Simulation summary

We ran DFT-r2SCAN on H at the (10-11)[1-210] symmetric tilt grain boundary in hcp Ru (interstitial, 7.6 solute atoms per nm²) and found that its shortest H-Ru distance is 1.92 Å, its Bader charge of the H solute is -0.23 e and its expansion normal to the boundary, relative to the clean one is 0.09 Å.